DFT results

Within rev-vdW-DF2, AgTlAsCl in P3m1 (under 2 GPa pressure) is found to have a lattice constant a of 4.341 Å, a lattice constant c of 6.925 Å, a density of 6.211 g/cm³, a mean distance to the nearest neighbour of 2.654 Å and a mean distance from the Ag site to its 3 nearest neighbours of 2.507 Å.
MgCr4S8 in R3m (+4.5% strain applied along the [11-20] axis) was studied in GGA-PBE, where its lattice constant a equals 6.929 Å, its lattice constant c equals 17.06 Å, its density equals 3.348 g/cm³, its mean distance to the nearest neighbour equals 2.382 Å, its shortest distance from Mg to its first shell of neighbours equals 2.498 Å and its longest distance from Mg to its first shell of neighbours equals 2.602 Å.
Hf2TiVO8 in Pm (+1.5% (010) biaxial strain) was studied in GGA-PBEsol, where its lattice constant a equals 6.269 Å, its lattice constant b equals 3.796 Å, its lattice constant c equals 9.378 Å, its density equals 4.347 g/cm³, its mean distance to the nearest neighbour equals 1.881 Å and its shortest distance from Hf to its first shell of neighbours equals 1.923 Å.
ordered Hf0.5Zr0.5N in Pmmn (-2% (001) biaxial strain) was studied in r²SCAN, where its lattice constant a equals 3.097 Å, its lattice constant b equals 5.340 Å, its lattice constant c equals 5.538 Å, its density equals 10.80 g/cm³, its mean distance to the nearest neighbour equals 2.232 Å and its shortest distance from Hf to its first shell of neighbours equals 2.221 Å.